DFT results

Compound	Space group	Theory	√⟨u²⟩ per Cartesian component for V at 0 K [Å]	√⟨u²⟩ per Cartesian component for O at 0 K [Å]
VO2	C2/c	r2SCAN+U	0.038	0.057